Calculated properties

HfRhNiSn (F-43m), (110) surface, 4.5 Å film
functional: r²SCAN
mean density of states in a window of roughly ±0.2 eV centred on EF: 0.850 states/eV per atom

Cu₈Sb (I4/mmm), neutral hydrogen at an interstitial site (Hᵢ), 27 atoms per supercell
functional: PBEsol
mean density of states in a window of roughly ±0.4 eV centred on EF: 0.300 states/eV per atom

Sc₃Zn₉Al₂ (C2/m), neutral zinc vacancy (VZn) (5-fold site), pure-element reservoirs, 28-atom supercell
functional: vdW-DF2
remark: doubtful: it includes the strain energy of another functional's geometry
defect formation energy: 0.60 eV

Ba₂AgCu (R3m), neutral barium vacancy (VBa) (site 1 of 2), pure-element reservoirs, 28-atom supercell
functional: SG4
remark: doubtful: it includes the strain energy of another functional's geometry
defect formation energy: 2.05 eV

Hf₂CN₄ (P3̄m1)
functional: optB88-vdW
single-crystal elastic constant C13: 118.4 GPa
single-crystal elastic constant C33: 334.0 GPa
single-crystal elastic constant C44: 14.36 GPa
νH: 0.412
isotropic aggregate VP: 5.157 km/s
speed of sound (shear waves, polycrystal): 1.996 km/s

PdAu₂Zn₅ (C2/m), nickel substituting for palladium (NiPd), 1 out of 4
functional: N12
mean density of states in a window of roughly ±0.4 eV centred on EF: 0.241 states/eV per atom

BaPdAg₂In₄ (R3̄m), (101̄0) surface, 5.4 Å thick
functional: BLYP
remark: doubtful: it includes the strain energy of another functional's geometry
surface energy per unit area: 0.33 J/m2

La₇Ir₃ (P6₃mc), neutral iridium self-interstitial (Irᵢ), 40 atoms per supercell
functional: r²SCAN
largest displacement magnitude among host-lattice atoms: 0.118 angstrom